r²SCAN gives Hg substituting for Zn (Hg_Zn) (next to 8 Zn) in tetragonal Zn₆ScY in P4/mmm, #123 (1/24 substitution) a substitutional energy of 0.30 eV.
r2SCAN+SOC gives Ta2PtGe2 in C2/m a mean density of states in a window of roughly ±0.4 eV centred on EF of 0.294 states/eV per atom.
OFR2 gives neutral B on the Al site (B_Al) in tetragonal AlNb₄B in P4/mcc, #124 (24-site supercell) a mean density of states in a window of roughly ±0.4 eV centred on EF of 0.580 states/eV per atom.
r²SCAN gives the (10-10) surface plane of hexagonal CuMgP in P-62m, #189 (thickness t = 21.7 Å) (remark: doubtful: the gap is so narrow that the bands may be crossed or inverted) a calculated band gap of 0.07 eV.
HSE06+D3 predicts that monoclinic BiAlSe in P2₁/m, #11 has a lattice parameter a of 6.349 angstrom, a length of lattice vector b of 3.967 angstrom, a c-axis lattice parameter of 7.509 angstrom, a density ρ of 5.735 g/cm^3, a ⟨dNN⟩ of 2.536 angstrom and a ∠(a, c) of the conventional cell of 105.4 °.
PBEsol gives monoclinic Sn₅SiGe₄ in Cm, #8 a mean density of states in a window of roughly ±0.4 eV centred on EF of 0.115 states/eV per atom and an enthalpy of mixing ΔH_mix from the Cm end members SnGe and SnSi of 3.412 meV per atom.
HSE06 gives the (010) surface plane of orthorhombic Ag₂K₂GeSe₄ in Fddd, #70 (thickness t = 13.7 Å) a CBM depth below vacuum of 3.45 eV.
PBEsol predicts that Cu substituting for Au (Cu_Au) (site 2 of 4) in tetragonal Au₉PdPt₂ in P4/mmm, #123 (1/18 substitution) has a substitutional energy of -0.14 eV.
OFR2 gives the (110) surface plane of tetragonal CuAgY in I4mm, #107 (thickness t = 10.0 Å) a calculated band gap of 0.00 eV.
HSE12 predicts that Nb2MoGa2 in P4/mbm has a mean density of states in a window of roughly ±0.4 eV centred on EF of 0.281 states/eV per atom.
PBEsol gives the (10-10) surface plane of hexagonal Zr₆GeSb₂ in P-62m, #189 (thickness t = 6.5 Å) a workfunction of 3.77 eV.
r2SCAN+D3(BJ) gives a neutral Hf vacancy in Hf2PtS6 in P-3m1 (36-atom cell, from the pure elements) a formation energy of 9.80 eV.
rVV10 predicts that an ultrathin sheet of triclinic Bi₄Sb₂S₂Te₇ in P1, #1 (2L) has a calculated Eg^dir of 0.494 eV.
r2SCAN+rVV10+SOC gives the (100) surface plane of tetragonal La₃GeN in P4/mbm, #127 (thickness t = 3.5 Å) a mean density of states in a window of roughly ±0.2 eV centred on EF of 1.455 states/eV per atom.
HSE06 gives orthorhombic Sc₃Se in Cmcm, #63 a mean density of states in a window of roughly ±0.4 eV centred on EF of 0.679 states/eV per atom.
r2SCAN+D3(BJ) gives SnWMoSe6 in Cm an avg. distance from Se to its 2 NNs of 2.582 angstrom.
PBEsol gives tetragonal In₆Co in P4/mmm, #123 a volume per atom of 22.5 Å³ per atom.
LDA predicts that Cl substituting for S (site 1 of 2) in Y8CP3S4 in R-3m (1 in 8) has a mean density of states in a window of roughly ±0.4 eV centred on EF of 0.305 states/eV per atom.
PBEsol predicts that neutral Pd on the Cu site (Pd_Cu) in hexagonal CuPdSr₂As₂ in P-6m2, #187 (24-atom cell, μi = μi(pure element)) (remark: doubtful) has a formation energy of -0.39 eV.
vdW-DF3-opt1 predicts that Y2ZrP3 in I4/mmm (remark: doubtful: it includes the strain energy of another functional's geometry) has a formation enthalpy of -1.61 eV atom⁻¹.
HSEsol gives the (100) surface of SrPdAuSn2 in P4/nmm (7.0 Å film) a mean density of states in a window of roughly ±0.2 eV centred on EF of 0.381 states/eV per atom.
LDA gives Co substituting for Pt in PtAu3 in P-6m2 (1 in 9) (remark: doubtful) a mean density of states in a window of roughly ±0.4 eV centred on EF of 0.502 states/eV per atom.
PBEsol gives Pb substituting for Tl (Pb_Tl) in cubic TlNaRb₂F₆ in Fm-3m, #225 (1/4 substitution) (remark: doubtful: the cell isn't fully relaxed) a total magnetic moment per cell of 1 μ_B and a maximum site-projected spin moment of 0.216 μ_B.
PBEsol gives neutral Ga on the Co site (Ga_Co) (next to 3 Ga and 6 Zr) in hexagonal Ga₄Co₂Zr₃ in P-6, #174 (27-site supercell) a mean density of states in a window of roughly ±0.4 eV centred on EF of 0.436 states/eV per atom.